DFT results

crystal  symmetry  case  functional  remark  result
α-Ga2O3  R-3c  In on Ga's site, neutral, 1e20 defects/cm³  PBEsol (partly with r2SCAN force constants) + T-matrix and Boltzmann transport  the same calculation in r2SCAN missed its lab check  mean phonon relaxation rate due to defect scattering at 1.5 THz 0.31 ns⁻¹; mean phonon relaxation rate due to defect scattering at 2 THz 1.2 ns⁻¹; mean phonon relaxation rate due to defect scattering at 3 THz 18 ns⁻¹; mean phonon relaxation rate due to defect scattering at 4 THz 43 ns⁻¹; mean phonon relaxation rate due to defect scattering at 6 THz 24 ns⁻¹; mean phonon relaxation rate due to defect scattering at 8 THz 49 ns⁻¹
wurtzite AlN  P6_3mc  bismuth-for-aluminum substitution, N_defect = 1e20 cm^-3, charge state +2, free-carrier scattering omitted  HSE06 (partly with r2SCAN force constants) + T-matrix and Boltzmann transport  the same calculation in r2SCAN missed its lab check on dopants that give free carriers; the defect's scattering is probably a little low; from a small supercell, whose images affect the defect strongly  mean phonon relaxation rate due to defect scattering at 2 THz 16 ns⁻¹; mean phonon relaxation rate due to defect scattering at 3 THz 650 ns⁻¹; mean phonon relaxation rate due to defect scattering at 4 THz 230 ns⁻¹; mean phonon relaxation rate due to defect scattering at 6 THz 72 ns⁻¹; mean phonon relaxation rate due to defect scattering at 8 THz 110 ns⁻¹; mean phonon relaxation rate due to defect scattering at 12 THz 110 ns⁻¹
monoclinic hafnium oxide  -  H incorporated on the O sublattice (H(O)), 1×10²⁰ cm⁻³ defects of net charge -1, hydrogen shifted from the triply coordinated oxygen position on relaxation, scattering by free electrons and holes omitted  HSE06 (partly with r2SCAN force constants) + T-matrix and Boltzmann transport  the same calculation in r2SCAN missed its lab check on dopants that give free carriers; the defect's scattering is probably a little low; the change in the bonds probably reaches beyond the atoms calculated; the host's anharmonic force constants fit less well than usual; rough, as an atom is too loosely held to be harmonic  mean phonon relaxation rate due to defect scattering at 1.5 THz 11 ns⁻¹; mean phonon relaxation rate due to defect scattering at 2 THz 77 ns⁻¹; mean phonon relaxation rate due to defect scattering at 3 THz 87 ns⁻¹; mean phonon relaxation rate due to defect scattering at 4 THz 74 ns⁻¹; mean phonon relaxation rate due to defect scattering at 6 THz 75 ns⁻¹; mean phonon relaxation rate due to defect scattering at 8 THz 92 ns⁻¹
BN  F-43m  S on N's site, charge +1, no free-carrier scattering, 1e20 defects/cm³  HSE06 (partly with r2SCAN force constants) + T-matrix and Boltzmann transport  the same calculation in r2SCAN missed its lab check on dopants that give free carriers; the defect's scattering is probably a little low  mean phonon relaxation rate due to defect scattering at 3 THz 0.058 ns⁻¹; mean phonon relaxation rate due to defect scattering at 4 THz 0.19 ns⁻¹; mean phonon relaxation rate due to defect scattering at 6 THz 1.2 ns⁻¹; mean phonon relaxation rate due to defect scattering at 8 THz 5.2 ns⁻¹; mean phonon relaxation rate due to defect scattering at 12 THz 97 ns⁻¹; mean phonon relaxation rate due to defect scattering at 16 THz 110 ns⁻¹